Computed values

With HISS, we obtain for a F-for-O substitution complexed with a S-for-O substitution in α-quartz silica (P3221) (spin magnetic moments of 1 and 0 μB in charge states 0 and -1, respectively, metastable in charge state -1) (remark: one charge is never the lowest (negative U); this method missed its lab check) a transition level above valence band (0/-1) of 6.54 eV and a transition level below conduction band (0/-1) of 2.43 eV.
With HSE06, we obtain for N at an interstitial site in m-zirconium dioxide (spin magnetic moments of 0 and 1 μB in charge states +5 and +4, respectively, metastable in charge state +5) (remark: one charge is never the lowest (negative U); an unsure charge correction; the host itself traps this carrier about as well) a transition level above valence band (+5/+4) of 0.44 eV and a transition level below conduction band (+5/+4) of 4.85 eV.